{"compound": "MgGaAlSe₂TeS", "space_group": "P1", "system": "P1 order with 50% unlike pairs", "method": "mBEEF", "remark": "doubtful: it includes the strain energy of another functional's geometry", "energy difference ΔE with respect to the P1 arrangement having 100% dissimilar-atom pairs [meV atom⁻¹]": 10.23}
{"compound": "ZnInGaSe₃Te", "space_group": "P1", "system": "P1 order with 67% unlike pairs", "method": "PBEsol+U", "remark": "doubtful: it includes the strain energy of another functional's geometry", "energy difference ΔE with respect to the P1 arrangement having 100% dissimilar-atom pairs [meV atom⁻¹]": 5.870}
{"compound": "ordered Cd₀.₅Hg₀.₅VO₃", "space_group": "P1", "system": "P1 order with 50% unlike pairs", "method": "HSE06 hybrid DFT", "remark": "doubtful: it includes the strain energy of another functional's geometry", "energy difference ΔE with respect to the P1 arrangement having 100% dissimilar-atom pairs [meV atom⁻¹]": -3.192}